{"formula": "Ti4Ag3", "sg": "I4/mmm", "case": "(110) surface, 4.1 Å film", "xc": "DFT (r2SCAN)", "density of states within about 0.2 eV of the Fermi level [states/eV per atom]": 1.301}
{"formula": "rhombohedral Hf2CSb", "sg": "R-3m", "xc": "PET-MAD-S 1.6 (machine-learned potential)", "energy of formation [eV/atom]": -0.87}
{"formula": "C15 Co2Ti", "sg": "Fd-3m", "case": "indium substituting for titanium, substitution level 1/8", "xc": "SCAN+rVV10", "substitution energy [eV]": 1.26}
{"formula": "tetragonal Cu2MgGeTe4", "sg": "I-42m", "case": "cadmium substituting for copper, substitution level 1/8", "xc": "hybrid DFT (HSE06)", "calculated gap between filled and empty levels [eV]": 0.000}
{"formula": "LaPdAuGe2", "sg": "P4/nmm", "xc": "PET-MAD-S 1.6 (machine-learned potential)", "shear modulus (Hill average) [GPa]": 35.26, "Young's modulus (Hill average) [GPa]": 94.67, "elastic constant C11 [GPa]": 148.8, "elastic constant C12 [GPa]": 54.82, "elastic constant C13 [GPa]": 89.82, "elastic constant C33 [GPa]": 140.1}
{"formula": "Nb2GaC MAX phase", "sg": "P63/mmc", "case": "Ge substituting for C, 1 in 8", "xc": "hybrid DFT (HSE06)", "density of states within about 0.4 eV of the Fermi level [states/eV per atom]": 0.359}
{"formula": "Ti6N5", "sg": "C2/m", "case": "(110) surface, 12.8 Å film", "xc": "HISS", "remark": "doubtful: it includes the strain energy of another functional's geometry", "surface energy [J/m2]": 2.67}
{"formula": "triclinic PbAuNaTe2", "sg": "P-1", "xc": "TM", "calculated widest gap near the Fermi level [eV]": 1.070, "calculated gap between filled and empty levels [eV]": 1.070}
{"formula": "tetragonal LiCsCl2", "sg": "P4/nmm", "case": "(001) slab, thickness t = 9.4 Å", "xc": "HISS", "ionization energy [eV]": 7.27}
{"formula": "rhombohedral UY6O12", "sg": "R-3", "xc": "GAM", "calculated widest gap near the Fermi level [eV]": 1.573, "calculated gap between filled and empty levels [eV]": 1.573}
{"formula": "rhombohedral Al2CuNi2", "sg": "R3m", "case": "(11-20) slab, thickness t = 8.0 Å", "xc": "hybrid DFT (HSE06)", "density of states within about 0.2 eV of the Fermi level [states/eV per atom]": 0.343}
{"formula": "tetragonal PtLa4", "sg": "I4/m", "case": "zinc substituting for platinum, substitution level 1/5", "xc": "PET-OMat-S (machine-learned potential)", "substitution energy [eV]": 1.55}
{"formula": "V6AlSn", "sg": "Pm-3", "case": "Ge substituting for Al, 1 in 4", "xc": "SOGGA", "remark": "doubtful: it includes the strain energy of another functional's geometry", "substitution energy [eV]": -1.10}
{"formula": "orthorhombic Pd4Ni3La2", "sg": "Fmmm", "xc": "hybrid DFT (HSE06)", "volume [Å³/atom]": 17.0}
{"formula": "monoclinic Sc6AsS5", "sg": "C2/m", "case": "(010) slab, thickness t = 16.5 Å", "xc": "BEEF-vdW", "density of states within about 0.2 eV of the Fermi level [states/eV per atom]": 0.508}
{"formula": "stishovite (SiO2)", "sg": "P42/mnm", "case": "(100) surface, 10.5 Å film", "expt.": "SiO2 (amorphous): electron affinity 0.9 eV (298 K)", "xc": "HSE06@PBE", "electron affinity [eV]": 3.21}
{"formula": "tetragonal ZnRhSc2", "sg": "P4/mmm", "xc": "DFT (r2SCAN)", "lattice constant a [Å]": 3.240, "lattice constant c [Å]": 6.719, "density [g/cm³]": 6.077, "mean distance to the nearest neighbour [Å]": 2.817, "shortest distance between two atoms [Å]": 2.791}
{"formula": "orthorhombic Al4ZnAg3Sr2", "sg": "C222", "case": "cadmium substituting for silver (4-fold site), substitution level 1/9", "xc": "PET-OMat-S (machine-learned potential)", "substitution energy [eV]": 0.17}
{"formula": "tetragonal ZrCo2Si2", "sg": "I4/mmm", "case": "manganese substituting for zirconium, substitution level 1/5", "xc": "DFT (r2SCAN)", "substitution energy [eV]": 2.70}
{"formula": "beta-PbO2", "sg": "P42/mnm", "case": "(100) surface, 12.5 Å film", "xc": "DFT (r2SCAN)", "electron affinity [eV]": 7.51}
{"formula": "trigonal AlInCaF6", "sg": "P312", "xc": "HSEsol", "calculated widest gap near the Fermi level [eV]": 5.123, "calculated gap between filled and empty levels [eV]": 5.123}
{"formula": "Hf4NbC2N3", "sg": "Cm", "case": "neutral Hf vacancy (site 2 of 4), 30-atom cell, from the pure elements", "xc": "r2SCAN+SOC", "remark": "doubtful: it includes the strain energy of another functional's geometry", "defect formation energy [eV]": 3.64}
{"formula": "hexagonal Pt3Ti3Ge2Si", "sg": "P-62m", "xc": "MS2", "remark": "doubtful: the average over energy may be far from the value at the Fermi level itself, and can even change the other way", "density of states within about 0.4 eV of the Fermi level [states/eV per atom]": 0.617}
{"formula": "MnGaSn", "case": "(001) film, about 12 Å thick, with Ge for the outermost Sn", "xc": "HISS", "net moment [μB/atom]": 1.32}
{"formula": "cubic AlCuNiZr", "sg": "F-43m", "case": "(110) slab, thickness t = 6.5 Å", "xc": "DFT (r2SCAN)", "calculated band gap [eV]": 0.00}
{"formula": "ScCrO3", "sg": "Pnma", "case": "(001) surface, 7.5 Å film", "xc": "HISS", "remark": "not the ground state", "net moment [μB/atom]": 0.60}
{"formula": "double perovskite CoFeLa2O6", "sg": "R-3", "case": "(11-20) slab, thickness t = 8.2 Å", "xc": "HSE12", "electron affinity [eV]": 3.60}
{"formula": "tetragonal AgSrTeF", "sg": "P4/nmm", "case": "(100) slab, thickness t = 4.3 Å", "xc": "GW (G0W0@r2SCAN)", "calculated band gap [eV]": 2.84}
{"formula": "Sn4CaSe6", "case": "slab cut parallel to the (100) plane, thickness ≈ 9 Å, indices referred to the ordered cell, Te substituted for the outermost Se", "xc": "DFT (PBEsol)", "mean distance to the nearest neighbour [Å]": 2.768, "height between the outermost atoms [Å]": 7.474, "distance from a replaced site to the nearest atom of the rest of the film [Å]": 3.036}
{"formula": "KLiMgO2", "sg": "C2/m", "case": "(110) surface, 9.5 Å film", "xc": "hybrid DFT (HSE06)", "calculated smallest direct gap [eV]": 3.205}
{"formula": "stannite HgCu2SiTe4", "case": "zinc substituting for mercury, substitution level 1/5", "xc": "PBE0", "calculated widest gap near the Fermi level [eV]": 1.663, "calculated gap between filled and empty levels [eV]": 1.663}
{"formula": "monoclinic Zn5Cd5S8Se2", "sg": "Cm", "case": "neutral selenium vacancy defect (site 1 of 2), 40-atom cell, μ_i = μ_i(pure element)", "xc": "r2SCAN+D3(BJ)", "remark": "doubtful: it includes the strain energy of another functional's geometry", "defect formation energy [eV]": 3.19}